First-principles data

We ran HSE06 on Hg4N12P6S (I-43m, #217) and found that its computed minimum vertical band gap is 3.467 eV.
We ran SevenNet-0 (machine-learned potential) on Co6Fe5Mn (Cmmm, #65) (remark: doubtful: it relaxed to a cell whose proportions differ from the given one's by over 8%) and found that its volume per atom is 10.9 Å³ per atom.
We ran PBEsol on Cu2GeTe4Zn (Aem2, #39) and found that its formation enthalpy is -0.11 eV atom⁻¹.
We ran r²SCAN on O6Ta2Zn (C2, #5) (ε_biax = +1.2% in the (001) plane) and found that its distance from O to its farthest first-shell neighbor is 2.168 Å and its strain perpendicular to the (001) plane is -1.059 %.